Computed values

Q: What does DFT-r2SCAN give for Mn3ZnTe4 [P-43m]?
A: The magnetic moment per atom is 1.88 μB per atom.

Q: What does DFT-PBE give for FePtNi [P3m1]?
A: The magnetic moment per atom is 1.24 μB per atom.

Q: What does AM05 give for HfZrCrN<sub>3</sub> [I4mm]?
A: The magnetic moment per atom is 0.44 μB per atom.

Task: estimate the DFT-PBE result for GdVO4 [I41/amd] (+2% biaxial strain in the (110) plane).
Answer: magnetic moment per atom 1.17 μB per atom

Q: What does DFT (LDA) give for a sheet of VSnS<sub>4</sub> (+1.5% biaxial strain in its plane)?
A: The magnetic moment per atom is 0.06 μB per atom.

Task: estimate the revTPSS result for CuMnSb [I-4m2].
Answer: magnetic moment per atom 0.00 μB per atom

Task: estimate the DFT-PBEsol result for FeRhPdNi [Pmmm].
Answer: magnetic moment per atom 1.19 μB per atom

Q: What does DFT-HSE06 give for rutile MnF2 [P42/mnm]?
A: The magnetic moment per atom is 0.00 μB per atom.

Q: What does DFT-PBEsol give for Fe<sub>2</sub>PtNi [Cmmm]?
A: The magnetic moment per atom is 1.59 μB per atom.

Task: estimate the SCAN result for HfCrTiN<sub>3</sub> [P3m1] (remark: not the ground state).
Answer: magnetic moment per atom 0.33 μB per atom

Q: What does DFT-PBEsol give for Mn<sub>2</sub>PI [R-3m] (on the lattice of Mn2PBr)?
A: The magnetic moment per atom is 1.23 μB per atom.

Task: estimate the DFT-PBE result for Li<sub>2</sub>ZnMnO<sub>4</sub> [P-6m2].
Answer: magnetic moment per atom 0.38 μB per atom